* NbFeNiAs in Pmm2: r²SCAN+rVV10 (remark: the magnetic order is undecided) magnetic moment 0.8 μB per atom
* Fe3MoO6 in Ia-3: r²SCAN+U (remark: the magnetic order is undecided) magnetic moment 0.0 μB per atom
* Sc2MgGeP4 in P3m1: r²SCAN+rVV10 magnetic moment 0.0 μB per atom
* BiMoO4 in C2/c: r²SCAN+rVV10 magnetic moment 0.1 μB per atom
* GaC3 in R-3m: r2SCAN magnetic moment 0.0 μB per atom
* BiIrO3 in C2/c: r²SCAN+rVV10 (remark: the magnetic order is undecided) magnetic moment 0.0 μB per atom
* V3Cr2GaSn2 in I4/m: r2SCAN magnetic moment 0.2 μB per atom
* CoSnO4 in Cmcm: r²SCAN+U+rVV10 magnetic moment 0.0 μB per atom
* AlRuO4 in P-421m: r2SCAN magnetic moment 0.0 μB per atom
* Zr5Ge3 in I4/mcm: r2SCAN magnetic moment 0.0 μB per atom
* Yb2Si2O7 in C2/m: r2SCAN (remark: the magnetic order is undecided) magnetic moment 0.0 μB per atom
* ScTi3Co3Pd9 in P-3m1: r2SCAN (remark: the magnetic order is undecided) magnetic moment 0.2 μB per atom
* Lu4O5 in P-1: r2SCAN (remark: the magnetic order is undecided) magnetic moment 0.0 μB per atom
* Sn2OS3 in C2/m: r²SCAN+rVV10 magnetic moment 0.0 μB per atom
* Li13Ti15C135 in Cmmm: r2SCAN magnetic moment 0.0 μB per atom
* Sr2YMnO5 in P4/nmm: r²SCAN+U magnetic moment 0.0 μB per atom
* Ge2NbO6 in C2/c: r2SCAN magnetic moment 0.0 μB per atom
* Rb2Fe2O3 in Cm: r²SCAN+U magnetic moment 0.0 μB per atom
* Li7SbSe2 in I4/mmm: r2SCAN magnetic moment 0.0 μB per atom
* Hf2Ni6Al5 in Pm-3: r2SCAN magnetic moment 0.0 μB per atom
* Li6BeI8 in Fm-3m: r2SCAN magnetic moment 0.0 μB per atom
* Cu2CoScO5 in C2/m: r²SCAN+U magnetic moment 0.0 μB per atom
* Mn3IrAl in P212121: r2SCAN magnetic moment 0.0 μB per atom
* perovskite CaTcO3: r2SCAN magnetic moment 0.0 μB per atom
* SrZnSn2 in P21/m: r2SCAN magnetic moment 0.0 μB per atom
* BaIn2Sb2 in R-3m: r²SCAN+rVV10 magnetic moment 0.0 μB per atom
* NaMgIr4 in F-43m: r2SCAN (remark: the magnetic order is undecided) magnetic moment 0.2 μB per atom
* Cu2FeAlO5 in Cc: r²SCAN+U magnetic moment 0.0 μB per atom
* Ga2ZrO3 in P-31m: r2SCAN magnetic moment 0.0 μB per atom
* Mg2TiNbO5N in P1: r2SCAN magnetic moment 0.0 μB per atom
* FeGaB in Cmcm: r2SCAN (remark: the magnetic order is undecided) magnetic moment 0.6 μB per atom
* Bi2ZnFeTe5 in C2/m: r²SCAN+rVV10 magnetic moment 0.0 μB per atom